DFT results

At the HSE06 level, Al substituting for Ga, with F added, near the a-Al2O3/a-InGaZnO4 interface (within non-crystalline InGaZnO4, 2.2 Å from interface no. 1) (remark: one site in one model; an unsure charge correction; includes a wider rearrangement of the stack; not checked against measurements) shows a binding energy (positive if bound) relative to interstitial F 6.3 Å into the amorphous InGaZnO4 (Fermi level at the CBM of amorphous InGaZnO4) of 0.29 eV.